DFT (r2SCAN) run on TiC (Fm-3m), S at a vacancy trap on the C sublattice, S next to 6 Ti (remark: rough, from a coarse k-mesh) finished: Ω_rel = 8.7 Å³
DD-r²SCAN run on 4H-SiC, Ti_{Si}-Si_{C}, in its lowest form at each charge (remark: not checked against measurements) finished: defect relaxation volume in charge state -1 at E_F = E_VBM = 20.3 Å³, relaxation volume of the defect with charge -1, electron chemical potential at the CBM = 19.8 Å³, dE_f/dε_∥ ((001) biaxial strain, tension positive, charge state -1, E_F = E_VBM) = -639 meV/%, rate of change of the formation energy with uniaxial-stress tensile strain along [100], q = -1, Fermi energy at the valence band edge, lowest value over orientations = -258 meV/%, formation energy change per unit tensile strain under [100] uniaxial stress, highest value over orientations, q = -1, E_F at the valence band maximum = -249 meV/%
DD-r²SCAN run on diamond-cubic Ge (Fd-3m), Al on Ge's site next to S on Ge's site, in its lowest form at each charge finished: defect relaxation volume in charge state -1 at E_F = E_VBM = 3.8 Å³, relaxation volume of the defect with charge -1, electron chemical potential at the CBM = -3.9 Å³, (dE_f/dε_∥)_min over orientations, (001) biaxial strain, tension positive, q = -1, E_F = E_VBM = -32 meV/%, maximum dE_f/dε over defect orientations for biaxial tensile strain in the (001) plane, q = -1, E_F at the VBM = -6 meV/%, rate of change of the formation energy with uniaxial-stress tensile strain along [110], q = -1, Fermi energy at the valence band edge, lowest value over orientations = -67 meV/%, formation energy change per unit tensile strain under [110] uniaxial stress, highest value over orientations, q = -1, E_F at the valence band maximum = 36 meV/%
DFT (r2SCAN) run on α-Al2O3 (R-3c), Ca on Al's site next to Y on Al's site, in its lowest form at each charge (remark: not checked against measurements) finished: defect relaxation volume for q = 0 = 24.1 Å³